Simulation summary

r2SCAN-D4//PBE0-D3(BJ) gives the gas-phase reaction Ge(OEt)4 → Ge(OEt)3 + OEt (remark: not checked against measurements) a bond-breaking enthalpy at 298 K of 349.9 kJ/mol.
harmonic transition-state theory on optB88-vdW//rev-vdW-DF2 gives CH3NH2* → CH3NH* + H* on Al/Sc-terminated Al3Sc(111) (remark: the same calculation in rev-vdW-DF2 missed its lab check on barriers) a log₁₀ of the forward rate constant k_f (s⁻¹) at 200 °C of 3.1, a log₁₀ of the forward rate constant k_f (s⁻¹) at 300 °C of 4.9, a log₁₀ of the forward rate constant k_f (s⁻¹) at 400 °C of 6.2, a lg(k_rev/s⁻¹) at 300 °C, site-normalised, unit coverages of 1.0 and a log10 of the reactive uptake coefficient per gas-surface collision at T = 300 °C of -1.5.
GGA-PBEsol gives Bi-doped polar orthorhombic ZrO2 (Pca2₁) with Bi on 12.5% of cation sites and charge-compensating vacancies on 3.12% of O sites (stress-free, one quasi-random Zr28Bi4O62 cell, single domain, axis 1 the long one and 3 along the polarization as counted from fluorite) (remark: not checked against measurements) an elastic constant C11 of 272 GPa, an elastic constant C22 of 298 GPa, an elastic constant C33 of 301 GPa, an elastic constant C23 of 103 GPa, an elastic constant C13 of 88 GPa and an elastic constant C12 of 110 GPa.
rev-vdW-DF2 predicts that the reaction RuO(PhEt)* → RuO* + PhEt* on Ru(10-11) (PhEt: ethylbenzene) (remark: this method missed its lab check) has an activation energy from the adsorbed reactant of 0.26 eV.
r2SCAN+rVV10 predicts that the reaction F* + BuSH → SBu* + HF (BuSH = butanethiol) on amorphous SiO2 with 4.1 F per nm² (1.45 nm² cell) (remark: one patch of a glass that a learned potential made; the slab has a lower form) has a newly formed S-Si bond length in the product of 2.09 Å.
DD-r2SCAN gives bromine on the oxygen site (Br_O) in baddeleyite-type HfO2 (on the O site with 3 Hf neighbours at a mean 2.08 Å, net spin 1 μB at charge +2 and 0 μB at charge +1) (remark: it has rearranged away from the named sites; one charge is never the lowest (negative U); the host also self-traps holes; such values missed their lab check) a vertical hole photoionization energy of the defect in charge state +2 of 2.54 eV.
HSE predicts that a defect pair of substitutional nitrogen and substitutional tin (N_Si–Sn_Si) in Si (charge 0, spin 1/2, about C3v symmetry, nucleus: Si with 1 N at 1.87 Å and 3 Si at 2.36 to 2.43 Å, 3.61 Å from the atom with the most spin, mean of 3 alike) has a Voronoi atomic spin population ρ of 0.029 electrons, a PAW-sphere p spin population of the atom of 0.004 electrons and a d-orbital spin population in the atom's PAW sphere of 0.001 electrons.
scalar-relativistic r2SCAN predicts that an isolated pair of neutral Mn and Sn atoms (lowest electronic state found, positive if the Sn end is positive) has a permanent dipole moment (PDM) at R = 1.3 Å of -1.16 D, a permanent dipole moment (PDM) at R = 1.4 Å of 0.11 D, a permanent dipole moment (PDM) at R = 1.5 Å of -0.34 D, a permanent dipole moment (PDM) at R = 1.6 Å of -0.62 D, a permanent dipole moment (PDM) at R = 1.8 Å of -1.31 D and a permanent dipole moment (PDM) at R = 2 Å of -1.97 D.